hybrid DFT (HSE06) predicts that an O dangling bond (backed by one Si) near the interface of SiO2 on the polar faces of 4H-SiC (3.3 Å into the amorphous SiO2 from interface 1, the Si face, (0001), of 4H-SiC against SiO2, total charge +1, reaction: among the atoms of O-H + H on an anion, a step that breaks Si-C, O-H and O-H and forms C-H and O-H) (remark: one path at one site in one model; a more direct path may be much lower; an end point may not be fully relaxed; more than one step, with one saddle converged; this method missed its lab check) has a transition-state total energy relative to the neutral dangling bond plus H2 in the gas phase plus a hole at the 4H-SiC valence-band top of -3.04 eV.